amorphous HfO2 with 6.7 OH per nm², reaction O-[C4H12NSi]* + HfCp(OMe)3 → O-Hf(C5H5)(OMe)2* + [C4H12NSi]OMe (HfCp(OMe)3 = (cyclopentadienyl)trimethoxohafnium) at a full inhibitor layer of bis(dimethylamino)dimethylsilane (bound by SiMe2(NMe2)2 + H* → SiC4H12N* + C2H7N; 1.7 per nm²), less one molecule per cell,, 1.19 nm² cell by r2SCAN+rVV10 (remark: one patch of a glass that a learned potential made) => transition-state Bader charge of the reacting Si atom 3.09 e, transition-state Bader charge of the reacting Hf atom 2.59 e